Calculations on the (0001) surface of RhO2H in R-3m (another cut) with r2SCAN+rVV10 (remark: may be polar) yield a surface energy of 1.75 J/m².

With DFT-r2SCAN, we obtain for an IrHfSi(1 1 1) slab in Pnma a surface energy of 2.38 J/m².